First-principles data

crystal & space group & system & method & remark & result \\
\hline
HfNi$_3$ & R-3m & - & r²SCAN+rVV10 & - & mean density of states in a window of roughly ±0.4 eV centred on E$_F$ 0.251 states/eV per atom \\
CdMgZn$_2$S$_4$ & P3m1 & neutral Mg-on-S antisite defect (MgS) (next to 1 Mg and 3 Zn), pure-element reservoirs, 32-atom supercell & DFT (LDA) & doubtful: it includes the strain energy of another functional's geometry & ΔE$_f$ 5.06 eV \\
Bi$_2$Te$_2$Se & R3m & sheet, 2L & r²SCAN+D3(BJ) & doubtful & E$_{vac}$ − E$_{VBM}$ 5.84 eV \\
Al$_4$AsPSb$_2$ & Pm & - & DFT-PBE & - & CBM effective mass 0.33 m0 \\
CaCu$_4$Pt & P-6m2 & - & DFT-r2SCAN & - & ρ$_{calc}$ 8.781 g/cc; average distance from each atom to its closest neighbor 2.575 Å; length of lattice vector a 5.075 Å; c lattice constant 4.148 Å; avg. distance from Cu to its 6 NNs 2.520 Å; avg. distance from Pt to its 6 NNs 2.559 Å \\
ordered In$_{0.5}$Ga$_{0.5}$P & P3m1 & - & PET-MAD-S 1.6+D3(BJ) (machine-learned potential) & - & V/N 22.6 Å^3/atom \\
SnSb$_2$Te$_4$ & - & sheet & DFT-PBE & - & length of lattice vector a 4.375 Å; average distance from each atom to its closest neighbor 3.088 Å; height difference Δz between the highest and lowest atoms 11.14 Å; avg. distance from Sn to its 6 NNs 3.176 Å \\
orthorhombic barium metagermanate & - & (001) facet, 12.8 Å thick & LAK & doubtful: it includes the strain energy of another functional's geometry & surface energy σ 0.47 J m⁻² \\